## silicon, substitutional Ni
DD-RSH-CAM results
remark: a further charge may be stable; this method missed its lab check
most positive stable charge state: 0.00 e
lower limit of the stable charge states: -1 e

## zinc-blende Ge0.5Si0.5, Hf on the Si site
HSE06 results
remark: a charge may not be stable
most positive stable charge state: 2 e
lower limit of the stable charge states: 0.00 e

## alpha-aluminum fluoride (R-3c, #167), Mo on the Al site
HSE06 results
remark: the carriers may be the host's own; a charge may not be stable
most positive stable charge state: 3 e

## monoclinic boron carbide (Cm, #8), Sn on the C site, site 2a, first coordination shell 6 × B, average site–B distance 1.74 Å
HSE06 results
remark: a charge may not be stable
most positive stable charge state: 1 e
lower limit of the stable charge states: -2 e